- LaFeCuAl₅ (space group Imm2): mBEEF (remark: doubtful: it includes the strain energy of another functional's geometry) formation energy -0.38 eV per atom
- NaAg₃ZrSe₂S₂ (space group Cmm2): DFT-r2SCAN lattice constant a 8.669 Å, lattice constant b 8.869 Å, lattice constant c 6.196 Å, density 4.600 g/cm³, mean distance to the nearest neighbour 2.554 Å
- SrCuSi2 (space group Cmcm): DFT-r2SCAN calculated band gap 0.00 eV
- PbZn4S3Se2 (space group R3m): MACE-MPA-0 (machine-learned potential) lowest optical phonon at the zone centre (negative if imaginary) 15.59 cm⁻¹